First-principles data

TiNb3C2N2 in P-6m2 was studied in PET-OMat-S (machine-learned potential), where its Voigt–Reuss–Hill shear modulus equals 115.5 GPa, its E_Hill equals 303.5 GPa, its c11 equals 486.1 GPa, its c12 equals 167.9 GPa, its c13 equals 156.0 GPa and its c33 equals 508.4 GPa.
Within PBE, GaSb (remark: doubtful: the pseudopotential, basis or grid may have caused an error) is found to have a Voigt–Reuss–Hill shear modulus of 10.48 GPa, an E_Hill of 29.20 GPa, a c44 of 7.51 GPa, a Poisson's ratio (Voigt–Reuss–Hill average) of 0.393, an aggregate compressional wave velocity V_P of 3.368 km/s and a transverse sound velocity v_t of the polycrystalline aggregate of 1.413 km/s. Measurements on it find a shear modulus of 34 GPa (polycrystal, 298 K), a Young's modulus of 88 GPa (zincblende, isotropic polycrystal average), a C44 of 43 GPa, a Poisson's ratio of 0.3 (sphalerite), a longitudinal speed of sound of 4.26 km/s (298 K) and a transverse speed of sound of 2.52 km/s.
Within PBEsol, Al3As2Bi in I-4m2 is found to have a Voigt–Reuss–Hill shear modulus of 32.03 GPa, an E_Hill of 81.69 GPa, a c11 of 111.5 GPa, a c12 of 25.37 GPa, a c13 of 45.68 GPa and a c33 of 88.39 GPa.
Within MACE-MPA-0 (machine-learned potential), Ga2AlSbAs2 in C2 is found to have a Voigt–Reuss–Hill shear modulus of 29.25 GPa, an E_Hill of 75.07 GPa and a maximum zone-centre phonon frequency ω_max of the modelled cell of 321.9 1/cm.
ordered GeSe₀.₅S₁.₅ in #1 was studied in MACE-MPA-0 (machine-learned potential) (remark: doubtful: it relaxed to a cell whose proportions differ from the given one's by over 8%), where its Voigt–Reuss–Hill shear modulus equals 6.40 GPa, its E_Hill equals 16.07 GPa, its maximum zone-centre phonon frequency ω_max of the modelled cell equals 384.0 1/cm and its formation energy referenced to the Fdd2 phases of GeSe₂ and GeS₂ equals 0.713 meV/atom.
Within PBE, In5GaAs6 in Cm is found to have a Voigt–Reuss–Hill shear modulus of 26.60 GPa, an E_Hill of 67.83 GPa, a Poisson's ratio (Voigt–Reuss–Hill average) of 0.275, a hardness (Vickers, empirical estimate) of 4.017 GPa, an aggregate compressional wave velocity V_P of 4.024 km/s and a transverse sound velocity v_t of the polycrystalline aggregate of 2.242 km/s.
PdNiGeSi in #31 was studied in SevenNet-l3i5 (machine-learned potential), where its Voigt–Reuss–Hill shear modulus equals 33.54 GPa and its E_Hill equals 93.39 GPa.
CuGaAsCl in #9 was studied in PET-OMAD-S (machine-learned potential), where its Voigt–Reuss–Hill shear modulus equals 12.00 GPa and its E_Hill equals 31.89 GPa.
Li3AlGa2O6 in C2/m was studied in revPBE, where its Voigt–Reuss–Hill shear modulus equals 73.67 GPa, its E_Hill equals 184.1 GPa, its maximum zone-centre phonon frequency ω_max of the modelled cell equals 583.5 1/cm, its formation energy referenced to the R3̄m phases of LiAlO₂ and LiGaO₂ equals 7.167 meV/atom, its Poisson's ratio (Voigt–Reuss–Hill average) equals 0.249 and its aggregate compressional wave velocity V_P equals 7.160 km/s.
ordered Sn₀.₂₅Ge₀.₃₇₅Si₀.₃₇₅ in #8 was studied in PET-OMat-S (machine-learned potential), where its Voigt–Reuss–Hill shear modulus equals 33.34 GPa, its E_Hill equals 83.25 GPa, its Poisson's ratio (Voigt–Reuss–Hill average) equals 0.248 and its hardness (Vickers, empirical estimate) equals 5.034 GPa.
Within PBE+D3(BJ), MgCdHgZnTe₄ in #82 is found to have a Voigt–Reuss–Hill shear modulus of 10.46 GPa, an E_Hill of 28.84 GPa, a c11 of 48.56 GPa, a c12 of 36.46 GPa, a c13 of 34.34 GPa and a c33 of 47.89 GPa.
Within PET-MAD-S 1.6 (machine-learned potential), Zn₂Cd₂Se₂STe in #25 is found to have a Voigt–Reuss–Hill shear modulus of 21.21 GPa, an E_Hill of 56.06 GPa, a maximum zone-centre phonon frequency ω_max of the modelled cell of 269.5 1/cm, a formation energy referenced to the Pmm2 phases of Cd₄Se₂STe and Zn₄Se₂STe of 17.04 meV/atom, a Poisson's ratio (Voigt–Reuss–Hill average) of 0.322 and an aggregate compressional wave velocity V_P of 3.885 km/s.
Cd3HgZn2Te6 in P1 was studied in PET-MAD-S 1.6 (machine-learned potential), where its Voigt–Reuss–Hill shear modulus equals 16.40 GPa, its E_Hill equals 43.42 GPa, its maximum zone-centre phonon frequency ω_max of the modelled cell equals 173.7 1/cm, its formation energy referenced to the Cc phases of Cd₂ZnTe₃ and Hg₂ZnTe₃ equals 0.626 meV/atom, its Poisson's ratio (Voigt–Reuss–Hill average) equals 0.324 and its aggregate compressional wave velocity V_P equals 3.227 km/s.
Within PET-MAD-S 1.6 (machine-learned potential), In4AsN2Sb in Pmm2 is found to have a Voigt–Reuss–Hill shear modulus of 28.03 GPa, an E_Hill of 75.16 GPa and a maximum zone-centre phonon frequency ω_max of the modelled cell of 457.6 1/cm.
PtPdSi in #216 was studied in PET-OMat-S (machine-learned potential), where its Voigt–Reuss–Hill shear modulus equals 34.65 GPa, its E_Hill equals 97.43 GPa, its c11 equals 224.3 GPa, its c12 equals 136.5 GPa, its c13 equals 155.4 GPa and its c33 equals 208.5 GPa.
Within MACE-MPA-0+D3(BJ) (machine-learned potential), Si₂N₂O in #36 is found to have a Voigt–Reuss–Hill shear modulus of 90.60 GPa and an E_Hill of 209.0 GPa. Experimentally, Si2N2O (Cmc21) has a shear modulus of 92 GPa (ceramic, hot-pressed) and a Young's modulus of 222 GPa (ceramic, hot pressed with 5 wt% MgO, 99% dense).
Within PET-OMAD-S (machine-learned potential), Pb9Cd3Se4S2Te6 in C2/m is found to have a Voigt–Reuss–Hill shear modulus of 19.56 GPa, an E_Hill of 51.57 GPa, a maximum zone-centre phonon frequency ω_max of the modelled cell of 170.2 1/cm, a formation energy referenced to the R3̄m phases of Pb₃CdSe₂Te₂ and Pb₃CdS₂Te₂ of 1.281 meV/atom, a Poisson's ratio (Voigt–Reuss–Hill average) of 0.319 and an aggregate compressional wave velocity V_P of 3.019 km/s.
Within PET-OMat-S (machine-learned potential), SnGe₂N₄ in #74 is found to have a Voigt–Reuss–Hill shear modulus of 135.3 GPa and an E_Hill of 326.1 GPa.
Within PBEsol, CsRbSnBr₆ in #216 is found to have a Voigt–Reuss–Hill shear modulus of 6.39 GPa, an E_Hill of 16.27 GPa, a c11 of 17.81 GPa, a c12 of 8.96 GPa, a c44 of 8.18 GPa and a maximum zone-centre phonon frequency ω_max of the modelled cell of 208.7 1/cm.
Within PET-OMat-S (machine-learned potential), Cs₅KZnSe₄ in #9 is found to have a Voigt–Reuss–Hill shear modulus of 7.31 GPa, an E_Hill of 18.83 GPa, a maximum zone-centre phonon frequency ω_max of the modelled cell of 149.8 1/cm, a formation energy referenced to the P63mc phases of K₆ZnSe₄ and Cs₆ZnSe₄ of 9.912 meV/atom, a Poisson's ratio (Voigt–Reuss–Hill average) of 0.289 and an aggregate compressional wave velocity V_P of 2.483 km/s.
SnPb₃Se₄ in #221 was studied in PET-OMAD-S (machine-learned potential), where its Voigt–Reuss–Hill shear modulus equals 21.85 GPa, its E_Hill equals 56.93 GPa, its formation energy referenced to the Fm3̄m phases of PbSe and SnSe equals 2.930 meV/atom, its Poisson's ratio (Voigt–Reuss–Hill average) equals 0.303, its aggregate compressional wave velocity V_P equals 3.138 km/s and its transverse sound velocity v_t of the polycrystalline aggregate equals 1.669 km/s.
Within PET-OMAD-S (machine-learned potential), Ta2Nb4N3 in C2/m is found to have a Voigt–Reuss–Hill shear modulus of 109.7 GPa, an E_Hill of 285.9 GPa, a maximum zone-centre phonon frequency ω_max of the modelled cell of 598.5 1/cm, a formation energy referenced to the P3̄1m phases of Nb₂N and Ta₂N of -8.022 meV/atom, a Poisson's ratio (Voigt–Reuss–Hill average) of 0.304 and an aggregate compressional wave velocity V_P of 5.984 km/s.
Within PET-MAD-S 1.6 (machine-learned potential), zinc-blende HgS is found to have a Voigt–Reuss–Hill shear modulus of 11.65 GPa, an E_Hill of 32.58 GPa, a c11 of 61.07 GPa, a c12 of 50.05 GPa, a c44 of 19.12 GPa and a Poisson's ratio (Voigt–Reuss–Hill average) of 0.399. In experiments on HgS (F-43m), the C11 is 81.3 GPa (cubic), the C12 is 62.2 GPa (β, 300 K) and the C44 is 26.4 GPa (β, 300 K).
Within MEAM (force field), Fe₃Co₂Ni in #65 (remark: doubtful: it relaxed to a cell whose proportions differ from the given one's by over 8%) is found to have a Voigt–Reuss–Hill shear modulus of 63.92 GPa, an E_Hill of 173.6 GPa, a Poisson's ratio (Voigt–Reuss–Hill average) of 0.358, an aggregate compressional wave velocity V_P of 5.941 km/s, a transverse sound velocity v_t of the polycrystalline aggregate of 2.792 km/s and a Debye temperature from elastic constants of 413.2 K.